formula & case & functional & magnetic moment within the Cl's atomic spheres (at 10.36 fs) [μB] & magnetic moment within the Cl's atomic spheres (at 22.64 fs) [μB] & magnetic moment within the Cl's atomic spheres (at 37.2 fs) [μB] & magnetic moment within the Cl's atomic spheres (at 51.69 fs) [μB] & magnetic moment within the Cl's atomic spheres (at 72.54 fs) [μB] & magnetic moment within the Cl's atomic spheres (at 97.24 fs) [μB] \\
\hline
initially bare Mo(110), then modified (added Cl: 1.2 per nm²) & recoil ejection of Cl from the surface, kick along the outward normal to the Cl atom, which has 3 Cl-Mo bonds to the surface and is outermost, 0.84 nm² cell at 0 K, one trajectory after a recoil of 4.639 eV & r²SCAN molecular dynamics & 0.00 & 0.00 & 0.00 & 0.00 & 0.00 & 0.00 \\